Formula, Space group, Theory, Remark, Result
La₂Rh₃Ir₂B₄, Fmmm, r2SCAN, "metallic, and in good metals electrons carry most of the heat", ratio of bulk modulus to shear modulus 1.96; speed of longitudinal sound waves 5.56 km/s; sound velocity vT (shear mode) 3.07 km/s; vm 3.42 km/s; ΘD 418 K; amorphous limit of the lattice thermal conductivity 1.1 W/(m·K)
YZnGa₂, Cmcm, r2SCAN, -, ε1 at 633 nm 4.4; imaginary part of the dielectric function at 633 nm 28
HgMnGa4Se8, C2, HSE06, -, calculated minimum direct band gap 2.16 eV; calculated E_gap with SO coupling 2.06 eV
Ni2CoSi, P21/m, r2SCAN, -, Ni-3d N(EF) per eV per Ni atom 0.77; Co-3d N(EF) per eV per Co atom 1.07; Si-3p N(EF) per eV per Si atom 0.21
C₆H₁₂N₆O₁₀Zn, P1̄, GW (G0W0@r2SCAN), -, calculated Eg 5.55 eV
BiCdNpO6, P-31c, r2SCAN, -, valence-band separation Ev1 − Ev2 0.40 eV
InSn2Bi, I4/mmm, HSE06, -, calculated Eg 0.00 eV
TaMnRuAl, P4mm, r2SCAN, -, magnetic moment 0.00 μB per atom
K2SrNb6Cl18, R-3, r2SCAN, -, E_form -1.82 eV/atom
LaY₃P₄, Cmmm, r2SCAN, -, "plasma frequency 1.13 eV; r.m.s. Fermi speed 4.32 ×10⁵ m/s; bulk resistivity × electron mean free path 175 ×10⁻¹⁶ Ω m²; ωp,min 1.08 eV; maximum plasma frequency 1.23 eV; ρλ product along the best axis 153 ×10⁻¹⁶ Ω m²"
ordered Hf₀.₈Zr₀.₂Ru, P4/mmm, r2SCAN, -, atomic volume 16.9 Å^3/atom
(O2)Bi2F7, C2/m, r2SCAN+rVV10, -, E_form -1.86 eV/atom
MnPdCu₂, P4/mmm, r2SCAN, -, ε1 at 633 nm -2.0; imaginary part of the dielectric function at 633 nm 22
In₂SbTe, P4/mmm, r2SCAN+rVV10, -, In 5s PDOS per atom integrated over occupied states 1.3; normalized first moment of the occupied In 5s projected density of states about EF -5.03 eV; In 5p PDOS per atom integrated over occupied states 1.7; Sb 5s PDOS per atom integrated over occupied states 1.6; normalized first moment of the occupied Sb 5s projected density of states about EF -8.97 eV; Sb 5p PDOS per atom integrated over occupied states 3.4
CoIr₃, Pmmn, r2SCAN, -, atomic volume 13.5 Å^3/atom
Y₃CS₂, C2/m, r2SCAN, -, shortest Y–C bond length 2.53 angstrom; shortest Y–S bond length 2.70 angstrom